{"compound": "AuCuGa", "space_group": "P3m1, no. 156", "method": "PBEsol", "lowest optical phonon frequency at Γ (imaginary shown as negative) [cm⁻¹]": 40.57}
{"compound": "K2AuH5", "space_group": "I4mm", "method": "PBEsol", "lowest optical phonon frequency at Γ (imaginary shown as negative) [cm⁻¹]": 87.73, "relative permittivity εr (electronic contribution, averaged over directions)": 3.505, "mean long-wavelength refractive index": 1.872}
{"compound": "Ga4Te3Se", "space_group": "Pm", "system": "+4.5% shear strain between [100] and [010]", "method": "r²SCAN+D3(BJ)", "lowest optical phonon frequency at Γ (imaginary shown as negative) [cm⁻¹]": 49.02}
{"compound": "ordered Sc0.5Al0.5N", "space_group": "P4/mmm, no. 123", "system": "+1.6% biaxial strain in the (001) plane, other dimensions held", "method": "PET-MAD-S 1.6 (machine-learned potential)", "lowest optical phonon frequency at Γ (imaginary shown as negative) [cm⁻¹]": 79.87}
{"compound": "Ga5PAs4", "space_group": "I-4m2", "system": "-1.6% biaxial strain in the (001) plane", "method": "PET-MAD-S 1.6 (machine-learned potential)", "lowest optical phonon frequency at Γ (imaginary shown as negative) [cm⁻¹]": 62.20}
{"compound": "Ca2SeH2", "space_group": "I4/mmm, no. 139", "system": "on the lattice of Sr2SeH2", "method": "r²SCAN", "lowest optical phonon frequency at Γ (imaginary shown as negative) [cm⁻¹]": 22.24, "relative permittivity εr (electronic contribution, averaged over directions)": 4.848, "mean long-wavelength refractive index": 2.202, "Δn (ne − no)": -0.016}
{"compound": "ZrPtGa5", "space_group": "P4/mmm, no. 123", "method": "PET-OMat-S (machine-learned potential)", "lowest optical phonon frequency at Γ (imaginary shown as negative) [cm⁻¹]": 68.60}
{"compound": "HgZnSTe", "space_group": "I212121", "system": "+1.5% uniaxial strain along [001]", "method": "r²SCAN", "lowest optical phonon frequency at Γ (imaginary shown as negative) [cm⁻¹]": 30.05, "isotropic average of the lattice thermal conductivity tensor at room temperature [W/m-K]": 1.282, "isotopically pure lattice thermal conductivity κ_pure at room temperature, averaged over x, y and z [W/m-K]": 1.293}
{"compound": "La6InAgZn4", "space_group": "I4/mmm, no. 139", "method": "r²SCAN", "lowest optical phonon frequency at Γ (imaginary shown as negative) [cm⁻¹]": 26.27}
{"compound": "In2Te5", "space_group": "I4/m, no. 87", "method": "r²SCAN", "lowest optical phonon frequency at Γ (imaginary shown as negative) [cm⁻¹]": 45.86, "relative permittivity εr (electronic contribution, averaged over directions)": 11.40, "mean long-wavelength refractive index": 3.377}
{"compound": "BeZn4Se4Te", "space_group": "Imm2, no. 44", "method": "r²SCAN", "lowest optical phonon frequency at Γ (imaginary shown as negative) [cm⁻¹]": 48.88, "relative permittivity εr (electronic contribution, averaged over directions)": 6.566, "mean long-wavelength refractive index": 2.562}
{"compound": "F", "space_group": "Cmce, no. 64", "system": "at 3 GPa", "method": "r²SCAN+D3(BJ)", "lowest optical phonon frequency at Γ (imaginary shown as negative) [cm⁻¹]": 41.67}
{"compound": "CaTiSb2", "space_group": "R3m, no. 160", "method": "MACE-MPA-0 (machine-learned potential)", "lowest optical phonon frequency at Γ (imaginary shown as negative) [cm⁻¹]": 92.08}
{"compound": "CaSi3Ge", "space_group": "Fmm2, no. 42", "method": "PET-OMat-S (machine-learned potential)", "lowest optical phonon frequency at Γ (imaginary shown as negative) [cm⁻¹]": 72.70}
{"compound": "BiSeCl", "space_group": "P6_3mc, no. 186", "system": "on the lattice of BiSeBr", "method": "PET-OMAD-S+D3(BJ) (machine-learned potential)", "lowest optical phonon frequency at Γ (imaginary shown as negative) [cm⁻¹]": 18.44}
{"compound": "Al3BN4", "space_group": "P-43m, no. 215", "system": "+1% biaxial strain in the (110) plane, other dimensions held", "method": "r²SCAN", "lowest optical phonon frequency at Γ (imaginary shown as negative) [cm⁻¹]": 347.2, "relative permittivity εr (electronic contribution, averaged over directions)": 4.522, "mean long-wavelength refractive index": 2.127}